DFT results

The reaction HfCpCl3 → C5H4Cl3Hf* + H* (by C-H scission; HfCpCl3 = trichloro(cyclopentadienyl)hafnium) at a full inhibitor layer of butanethiol (bound by BuSH → C4H9S* + ½ H2; 6.1 per nm²) on bare W(110) (1.48 nm² cell, gas at 10 Pa) was studied in transition-state theory on r²SCAN+rVV10 (remark: not checked against measurements; from a constrained structure, not a true saddle; the inhibitors move aside, over an unknown barrier; with estimated vibrations), where its log10 of the pre-exponential factor for the reaction from the adsorbed state in s⁻¹ at 250 °C equals 12.2 and its log10 of the rate constant from the adsorbed state in s⁻¹ at 250 °C equals -35.0.
Within ωB97M-V//r²SCAN+rVV10, the reaction [C9H21NO3Si]H* + HfCl4 → [C9H21NO3Si]HfCl3* + HCl at a full inhibitor layer of (3-aminopropyl)triethoxysilane (bound by APTES → SiC9H22NO3* + H*; 1.7 per nm²), less one molecule per cell, on amorphous Si3N4 with 4.3 NH2 and 4.3 NH per nm² (1.16 nm² cell) (remark: not checked against measurements; its edge-sharing tetrahedra may be unusually reactive; one patch of a glass that a learned potential made; the slab has a lower form) is found to have an overall reaction energy, separated reactants to separated products of -0.38 eV.
Within transition-state theory on optB88-vdW//r²SCAN+rVV10, trichloro(cyclopentadienyl)hafnium adsorbed on a full inhibitor layer of acetic acid (bound by AcOH → C2H3O2* + ½ H2; 6.7 per nm²), less one molecule per cell, on bare (111) face of copper (1.48 nm² cell, gas at 10 Pa) (remark: not checked against measurements; the adsorbed precursor has a lower state, perhaps behind a barrier; with estimated vibrations) is found to have a log10 of the fractional coverage of physisorbed or chemisorbed intact molecules in equilibrium with the gas at 250 °C, not counting reactions of -8.7.
Within transition-state theory on rev-vdW-DF2//r²SCAN+rVV10, the reaction Si-H* + Ru(dmbd)(CO)3 → Si-Ru(CO)3(dmbd·H)* (Ru(dmbd)(CO)3 = tricarbonyl(2,3-dimethylbutadiene)ruthenium) on Si0.5Ge0.5(100)-(2×1) with the dangling bond of each dimer atom saturated by one H (1.22 nm² cell, gas at 10 Pa) (remark: this method missed its lab check on sticking probabilities; one random arrangement of the alloy; the product can fall back, so it assumes a further step that takes 1 s; the saddle may be that of another motion; with estimated vibrations) is found to have a log10 of the net turnover frequency in s⁻¹ at 150 °C, neglecting competing reactions of -13.0, a log10 of the net turnover frequency in s⁻¹ at 250 °C, neglecting competing reactions of -13.0, a log10 of the net turnover frequency in s⁻¹ at 350 °C, neglecting competing reactions of -13.1 and a log10 of the net turnover frequency in s⁻¹ at 450 °C, neglecting competing reactions of -13.2.
RuO4 adsorbed on aminated monoclinic HfO2(001), with 3.8 bridging NH2 and 3.8 bridging OH per nm² (1.06 nm² cell) was studied in r²SCAN+rVV10 (remark: not checked against measurements; includes a rearrangement of the surface; the slab has a lower form), where its non-dissociative adsorption energy (negative if bound) equals -0.94 eV.
Dimethylamine adsorbed on a full inhibitor layer of (dimethylamino)trimethylsilane (bound by SiMe3(NMe2) + H* → SiC3H9* + C2H7N; 0.7 per nm²) on model SiOCH: methylated a-SiO2, 2.8 Si-CH3 nm⁻², 1.4 OH nm⁻² (1.45 nm² cell, gas at 10 Pa) was studied in transition-state theory on rev-vdW-DF2//r²SCAN+rVV10 (remark: r2SCAN+rVV10 missed its lab check on layers' densities and losses; one patch of a glass that a learned potential made; the slab may have a lower form), where its log10 of the fractional coverage of physisorbed or chemisorbed intact molecules in equilibrium with the gas at 250 °C, not counting reactions equals -8.9.
Co(CO)3(NO) adsorbed on bare (100) face of TiN (1.16 nm² cell) was studied in r²SCAN+rVV10 (remark: its electronic state is in doubt; the adsorbed molecule has a nearly broken bond), where its change in the cell's dipole moment on adsorption (positive if its positive end points outward) equals -1.14 e Å, its Δφ on adsorption equals 1.73 eV, its ZPE correction to E_ads equals -0.01 eV and its harmonic-limit adsorption entropy at 250 °C, 1 bar equals -232 J/(mol K).
Within optB88-vdW//r²SCAN+rVV10, the reaction N-H* + MoO2Br2 → N-MoO2Br* + HBr on AlN(0001), with NH2 on three in four of the top Al atoms and NH3 on the rest (1.00 nm² cell) (remark: not checked against measurements; the polar slab has an unscreened field) is found to have a reaction energy from the separated reactants to the separated products, with the surface annealed of -0.23 eV.
Bis(ethylcyclopentadienyl)ruthenium adsorbed on amorphous Al2O3 slab terminated by 7.2 F per nm² (1.11 nm² cell) was studied in optB88-vdW//r²SCAN+rVV10 (remark: not checked against measurements; one patch of a glass that a learned potential made; the slab has a lower form), where its non-dissociative adsorption energy (negative if bound) equals -1.41 eV.
Within transition-state theory on ωB97M-V//r²SCAN+rVV10, the reaction Ru(tmm)(CO)3 → Ru(tmm)(CO)2* + CO (Ru(tmm)(CO)3 = tricarbonyl(trimethylenemethane)ruthenium) on GaN(0001) with 75% of the surface Ga atoms bearing OH and 25% bearing H2O (1.05 nm² cell, gas at 10 Pa) (remark: r2SCAN+rVV10 missed its lab check on sticking probabilities; the polar slab has an unscreened field; the slab has a lower form) is found to have an Arrhenius activation energy for reaction from the adsorbed state (250 °C) of 1.56 eV, a log10 of the rate constant from the adsorbed state in s⁻¹ at 250 °C of -1.9, a log k_b (base 10, backward reaction, s⁻¹) at 250 °C of 7.5 and a base-10 logarithm of the reactive sticking coefficient, 250 °C of -14.9.
Within transition-state theory on r²SCAN+rVV10, H2 adsorbed on a-TiO2 (4.1 OH/nm²) bearing O-MoH(C5H5)2* formed by O-H* + Cp2MoH2 → O-MoH(C5H5)2* + H2 (1.46 nm² cell) (remark: not checked against measurements; one patch of a glass that a learned potential made) is found to have a log10 of the prefactor of molecular desorption in s⁻¹ at 250 °C of 12.3, a lg(k_des/s⁻¹), molecular desorption, T = 150 °C of 12.3, a lg(k_des/s⁻¹), molecular desorption, T = 250 °C of 12.4, a lg(k_des/s⁻¹), molecular desorption, T = 350 °C of 12.3 and a lg(k_des/s⁻¹), molecular desorption, T = 450 °C of 12.3.
The reaction [C4H10O3Si]H* + Hf(NMe2)4 → [C4H10O3Si]Hf(NMe2)3* + HNMe2 (Hf(NMe2)4 = tetrakis(dimethylamido)hafnium) at a full inhibitor layer of butyltrihydroxysilane (bound by Si(nBu)(OH)3 → SiC4H11O3* + ½ H2; 5.1 per nm²), less one molecule per cell, on bare Ru(0001) (1.57 nm² cell, gas at 10 Pa) was studied in transition-state theory on optB88-vdW//r²SCAN+rVV10 (remark: not checked against measurements; the reference layer relaxed to a lower form; with estimated vibrations), where its Arrhenius activation energy for reaction from the adsorbed state (250 °C) equals 0.63 eV, its log10 of the rate constant from the adsorbed state in s⁻¹ at 250 °C equals 2.5 and its base-10 logarithm of the reactive sticking coefficient, 250 °C equals -9.6.